## WMoO₆ (P4mm, no. 99), uniaxial strain ε = +0.8% along [100]
MACE-MPA-0 (machine-learned potential) results
strain energy per atom: 0.535 meV per atom
axial stress under uniaxial loading (tensile positive): 1.480 GPa

## Cs₂Sn₄Cl₅Br₅ (Cm, no. 8), uniaxial strain ε = -1.2% along [100]
PET-OMAD-S (machine-learned potential) results
strain energy per atom: 0.396 meV per atom
axial stress under uniaxial loading (tensile positive): -0.349 GPa

## ZnAl₂ (P3̄m1, no. 164), biaxially strained by -1% in the (0001) plane
PET-OMAD-S (machine-learned potential) results
strain energy per atom: 1.053 meV per atom
⟨σ∥⟩ (tension positive): -1.137 GPa

## BaSrHf2O6 (P4/mmm), -2% biaxial strain in the (001) plane
PET-OMAD-S (machine-learned potential) results
strain energy per atom: 14.28 meV per atom
⟨σ∥⟩ (tension positive): -8.543 GPa

## Ba₃ZrTi₂O₉ (Amm2, no. 38), biaxially strained by +3% in the (100) plane
rigid-ion Morse (force field) results
remark: doubtful
strain energy per atom: 20.12 meV per atom
⟨σ∥⟩ (tension positive): 7.041 GPa

## Ge₃Si₅ (Amm2, no. 38), biaxially strained by +1.5% in the (001) plane
PBEsol results
strain energy per atom: 4.281 meV per atom
⟨σ∥⟩ (tension positive): 2.213 GPa

## Mg₃Zn₅O₈ (P3m1, no. 156), uniaxial strain ε = +3% along [11̄00]
SevenNet-0 (machine-learned potential) results
strain energy per atom: 3.997 meV per atom
axial stress under uniaxial loading (tensile positive): 3.554 GPa

## In₃Al₂P₃As₂ (Cm, no. 8), biaxially strained by -0.75% in the (001) plane
PBEsol results
strain energy per atom: 1.011 meV per atom
⟨σ∥⟩ (tension positive): -0.876 GPa

## LiAgClBr (P4/mmm, no. 123), +2.4% biaxial strain in (100), no Poisson relaxation
PBE+D3 results
strain energy per atom: 6.189 meV per atom
⟨σ∥⟩ (tension positive): 1.824 GPa

## B2 NiAl (Pm-3m), +1.5% shear strain between [110] and [001]
MEAM (force field) results
strain energy per atom: 1.024 meV per atom
shear stress: 1.839 GPa

## AgBiS₂ (R3̄m, no. 166), uniaxial strain ε = +3.6% along [112̄0]
CHGNet 0.3.0+D3(BJ) (machine-learned potential) results
strain energy per atom: 1.444 meV per atom
axial stress under uniaxial loading (tensile positive): 0.562 GPa

## Mg₃CdZn₂O₆ (Cm, no. 8), biaxially strained by -1% in the (001) plane
SevenNet-0 (machine-learned potential) results
strain energy per atom: 1.269 meV per atom
⟨σ∥⟩ (tension positive): -1.554 GPa